According to transition-state theory on r2SCAN+rVV10, the reaction MoOCl4 → MoOCl3* + Cl* at a full inhibitor layer of acetic acid (bound by AcOH → C2H3O2* + ½ H2; 7.4 per nm²), less one molecule per cell, on clean (110) surface of tungsten (1.48 nm² slab cell, gas phase at 10 Pa) (remark: not checked against measurements; a product has no bond to the surface, and might desorb; each molecule is taken to wait as the bound ion; the inhibitors move aside, over an unknown barrier; the top may be a constrained point on the way into the layer; with estimated vibrations) has a log10 of the reverse rate constant in s⁻¹ (400 °C) of 6.4.